r²SCAN+rVV10 predicts that the etch step (*O)SiF3 + HF(g) + H2O(g) → *OH + H2O(g) + SiF4(g) (HF breaking the last Si-O back bond, with H2O as the proton's relay; once the site has reacted with 2 HF) on α-quartz SiO₂(101̄0) with 7.6 vicinal silanols per nm² (1.31 nm² supercell) has a change in zero-point energy on co-adsorption of the two molecules before they react of 0.16 eV and a ZPE(separated products) − ZPE(separated reactants) of 0.08 eV.